{"compound": "Gd₂MoO₆", "space_group": "C2/c", "method": "r²SCAN", "Gd RMS displacement per axis at 298 K [Å]": 0.070, "Mo RMS displacement per axis at 298 K [Å]": 0.067, "O RMS displacement per axis at 298 K [Å]": 0.088}
{"compound": "CoIn2SnO6", "space_group": "R3", "method": "r²SCAN+U", "Co RMS displacement per axis at 298 K [Å]": 0.072, "In RMS displacement per axis at 298 K [Å]": 0.065, "Sn RMS displacement per axis at 298 K [Å]": 0.059, "O RMS displacement per axis at 298 K [Å]": 0.075}
{"compound": "AgCuFe₂O₄", "space_group": "P6̄m2", "method": "r²SCAN+U", "Ag RMS displacement per axis at 298 K [Å]": 0.094, "Cu RMS displacement per axis at 298 K [Å]": 0.112, "Fe RMS displacement per axis at 298 K [Å]": 0.073, "O RMS displacement per axis at 298 K [Å]": 0.076}
{"compound": "HfB12", "space_group": "Fm-3m", "method": "r²SCAN", "Hf RMS displacement per axis at 298 K [Å]": 0.080, "B RMS displacement per axis at 298 K [Å]": 0.064}
{"compound": "cubic Li₃Bi", "space_group": "Fm3̄m", "method": "r²SCAN", "Li RMS displacement per axis at 298 K [Å]": 0.178, "Bi RMS displacement per axis at 298 K [Å]": 0.115}
{"compound": "CuGa₅O₈", "space_group": "F4̄3m", "method": "r²SCAN", "Cu RMS displacement per axis at 298 K [Å]": 0.112, "Ga RMS displacement per axis at 298 K [Å]": 0.069, "O RMS displacement per axis at 298 K [Å]": 0.073}
{"compound": "CuAsTe", "space_group": "Pnma", "method": "r²SCAN", "Cu RMS displacement per axis at 298 K [Å]": 0.119, "As RMS displacement per axis at 298 K [Å]": 0.105, "Te RMS displacement per axis at 298 K [Å]": 0.103}
{"compound": "BaIr₂B₂", "space_group": "I4/mmm", "method": "r²SCAN", "Ba RMS displacement per axis at 298 K [Å]": 0.091, "Ir RMS displacement per axis at 298 K [Å]": 0.061, "B RMS displacement per axis at 298 K [Å]": 0.080}
{"compound": "Rb₂PbCl₆", "space_group": "Fm3̄m", "method": "r²SCAN+rVV10", "Rb RMS displacement per axis at 298 K [Å]": 0.187, "Pb RMS displacement per axis at 298 K [Å]": 0.130, "Cl RMS displacement per axis at 298 K [Å]": 0.193}
{"compound": "SrCu₂Ga", "space_group": "R3̄m", "method": "r²SCAN", "Sr RMS displacement per axis at 298 K [Å]": 0.118, "Cu RMS displacement per axis at 298 K [Å]": 0.100, "Ga RMS displacement per axis at 298 K [Å]": 0.114}
{"compound": "CuGa₂AsSe₂", "space_group": "I4̄m2", "method": "r²SCAN", "Cu RMS displacement per axis at 298 K [Å]": 0.125, "Ga RMS displacement per axis at 298 K [Å]": 0.095, "As RMS displacement per axis at 298 K [Å]": 0.087, "Se RMS displacement per axis at 298 K [Å]": 0.092}
{"compound": "LaUO₂Cl₂", "space_group": "P4mm", "method": "r²SCAN+U", "La RMS displacement per axis at 298 K [Å]": 0.077, "U RMS displacement per axis at 298 K [Å]": 0.078, "O RMS displacement per axis at 298 K [Å]": 0.091, "Cl RMS displacement per axis at 298 K [Å]": 0.109}
{"compound": "CuMg2InSe4", "space_group": "Cm", "method": "r²SCAN+rVV10", "Cu RMS displacement per axis at 298 K [Å]": 0.160, "Mg RMS displacement per axis at 298 K [Å]": 0.136, "In RMS displacement per axis at 298 K [Å]": 0.130, "Se RMS displacement per axis at 298 K [Å]": 0.126}
{"compound": "pyrite-type ZnSe₂", "space_group": "Pa3̄", "method": "r²SCAN", "Zn RMS displacement per axis at 298 K [Å]": 0.133, "Se RMS displacement per axis at 298 K [Å]": 0.091}
{"compound": "ordered Sr₀.₅Ca₀.₅O", "space_group": "P4/mmm", "method": "r²SCAN", "Sr RMS displacement per axis at 298 K [Å]": 0.069, "Ca RMS displacement per axis at 298 K [Å]": 0.084, "O RMS displacement per axis at 298 K [Å]": 0.091}
{"compound": "K₂Mn₃(HPO₃)₄", "space_group": "R3̄m", "method": "r²SCAN+U", "K RMS displacement per axis at 298 K [Å]": 0.123, "Mn RMS displacement per axis at 298 K [Å]": 0.096, "H RMS displacement per axis at 298 K [Å]": 0.163, "P RMS displacement per axis at 298 K [Å]": 0.087, "O RMS displacement per axis at 298 K [Å]": 0.113}
{"compound": "Sr₂PN₃", "space_group": "Cmce", "method": "r²SCAN", "Sr RMS displacement per axis at 298 K [Å]": 0.077, "P RMS displacement per axis at 298 K [Å]": 0.058, "N RMS displacement per axis at 298 K [Å]": 0.077}
{"compound": "Ba₅PN₅", "space_group": "C2/m", "method": "r²SCAN", "Ba RMS displacement per axis at 298 K [Å]": 0.104, "P RMS displacement per axis at 298 K [Å]": 0.089, "N RMS displacement per axis at 298 K [Å]": 0.111}
{"compound": "LaScS₃", "space_group": "Pnma", "method": "r²SCAN", "La RMS displacement per axis at 298 K [Å]": 0.090, "Sc RMS displacement per axis at 298 K [Å]": 0.085, "S RMS displacement per axis at 298 K [Å]": 0.086}
{"compound": "BaSrAg₂S₂F₂", "space_group": "P4mm", "method": "r²SCAN", "Ag RMS displacement per axis at 298 K [Å]": 0.154, "Ba RMS displacement per axis at 298 K [Å]": 0.093, "Sr RMS displacement per axis at 298 K [Å]": 0.098, "S RMS displacement per axis at 298 K [Å]": 0.103, "F RMS displacement per axis at 298 K [Å]": 0.106}
{"compound": "YIn₃S₆", "space_group": "P2₁/m", "method": "r²SCAN", "Y RMS displacement per axis at 298 K [Å]": 0.089, "In RMS displacement per axis at 298 K [Å]": 0.106, "S RMS displacement per axis at 298 K [Å]": 0.096}
{"compound": "Ag₆BiF₁₂", "space_group": "P1̄", "method": "r²SCAN", "Ag RMS displacement per axis at 298 K [Å]": 0.145, "Bi RMS displacement per axis at 298 K [Å]": 0.118, "F RMS displacement per axis at 298 K [Å]": 0.181}
{"compound": "LiUO₂(AsO₄)·4H₂O", "space_group": "P4/n", "method": "r²SCAN+rVV10", "Li RMS displacement per axis at 298 K [Å]": 0.155, "U RMS displacement per axis at 298 K [Å]": 0.103, "H RMS displacement per axis at 298 K [Å]": 0.196, "As RMS displacement per axis at 298 K [Å]": 0.106, "O RMS displacement per axis at 298 K [Å]": 0.145}
{"compound": "CuInSiS₄", "space_group": "I4̄", "method": "r²SCAN", "Cu RMS displacement per axis at 298 K [Å]": 0.127, "In RMS displacement per axis at 298 K [Å]": 0.104, "Si RMS displacement per axis at 298 K [Å]": 0.093, "S RMS displacement per axis at 298 K [Å]": 0.104}
{"compound": "3R-AgAlO₂", "method": "r²SCAN", "Ag RMS displacement per axis at 298 K [Å]": 0.076, "Al RMS displacement per axis at 298 K [Å]": 0.061, "O RMS displacement per axis at 298 K [Å]": 0.066}
{"compound": "Na₃Tl₃CaI₈", "space_group": "R3̄m", "method": "r²SCAN+rVV10", "Na RMS displacement per axis at 298 K [Å]": 0.188, "Tl RMS displacement per axis at 298 K [Å]": 0.189, "Ca RMS displacement per axis at 298 K [Å]": 0.161, "I RMS displacement per axis at 298 K [Å]": 0.169}
{"compound": "Eu₂PdSi₃", "space_group": "P6/mmm", "method": "r²SCAN", "Eu RMS displacement per axis at 298 K [Å]": 0.085, "Pd RMS displacement per axis at 298 K [Å]": 0.083, "Si RMS displacement per axis at 298 K [Å]": 0.085}
{"compound": "C4H6CuO6", "space_group": "P21/c", "method": "r²SCAN+rVV10", "Cu RMS displacement per axis at 298 K [Å]": 0.130, "H RMS displacement per axis at 298 K [Å]": 0.202, "C RMS displacement per axis at 298 K [Å]": 0.134, "O RMS displacement per axis at 298 K [Å]": 0.141}
{"compound": "Cs₂LiRuCl₆", "space_group": "P3̄m1", "method": "r²SCAN+rVV10", "Cs RMS displacement per axis at 298 K [Å]": 0.156, "Li RMS displacement per axis at 298 K [Å]": 0.174, "Ru RMS displacement per axis at 298 K [Å]": 0.114, "Cl RMS displacement per axis at 298 K [Å]": 0.140}
{"compound": "CaMnGe2O6", "space_group": "C2/c", "method": "r²SCAN+U", "Ca RMS displacement per axis at 298 K [Å]": 0.089, "Mn RMS displacement per axis at 298 K [Å]": 0.080, "Ge RMS displacement per axis at 298 K [Å]": 0.070, "O RMS displacement per axis at 298 K [Å]": 0.090}
{"compound": "Zn₃Ti₂O₇", "space_group": "Cmc2₁", "method": "r²SCAN", "Zn RMS displacement per axis at 298 K [Å]": 0.089, "Ti RMS displacement per axis at 298 K [Å]": 0.072, "O RMS displacement per axis at 298 K [Å]": 0.080}
{"compound": "BaLaMnNbO₆", "space_group": "P1", "method": "r²SCAN+U", "Ba RMS displacement per axis at 298 K [Å]": 0.079, "La RMS displacement per axis at 298 K [Å]": 0.086, "Mn RMS displacement per axis at 298 K [Å]": 0.075, "Nb RMS displacement per axis at 298 K [Å]": 0.063, "O RMS displacement per axis at 298 K [Å]": 0.096}